First-principles data

We ran DFT-PBEsol on monoclinic tin bismuth selenide SnBiSe$_3$ (space group #11) (remark: without LO-TO splitting) and found that its highest phonon wavenumber at q = 0 (without LO–TO splitting) is 196 cm⁻¹.

When tetragonal barium lithium copper arsenide BaLiCuAs$_2$ (space group #129) is calculated with hybrid DFT (HSE06), the volume is 20.9 Å3/atom.

We ran r²SCAN+SOC on Zn at the Al position (Zn$_{\mathrm{Al}}$) (site 3 of 3) in orthorhombic Sr$_2$Au$_3$AgAl$_4$ intermetallic (space group #21) (1 in every 12 substituted) and found that its mean density of states in a window of roughly ±0.4 eV centred on E$_F$ is 0.456 states/eV per atom.

When the monoclinic magnesium vanadium oxide Mg$_5$VO$_6$ (010) surface (space group #12) (slab thickness = 9.0 Å) is calculated with DFT (r2SCAN), the surface formation energy is 2.32 J m-2.